DFT results

Q: What does LDA give for a 2D sheet of MoReTe4?
A: The vacuum work function is 4.62 eV.